| Crystal | System | Functional | Remark | Result |
|---|---|---|---|---|
| bare Mo(110) substrate | ordered monolayer of the phosphonic acid C2H7O3P (R-PO(OH)2 → RPO3H* + ½ H2, R = ethyl) | BEEF-vdW on rev-vdW-DF2 geometries | this kind of calculation missed its lab check | SAM packing density with the lowest energy per adsorbate (3.58 vs 4.09 vs 4.77) 4.77 molecules/nm² |
| bare Cu(111) | ordered monolayer of the phosphonic acid C6H7O3P (R-PO(OH)2 → RPO3* + H2, R = phenyl) | optB88-vdW on rev-vdW-DF2 geometries | this kind of calculation missed its lab check; at one density or more, includes a rearrangement of the surface; at one density or more, without spin, though the layer may be magnetic | SAM packing density with the lowest energy per adsorbate (3.64 vs 4.55 vs 5.21) 4.55 molecules/nm² |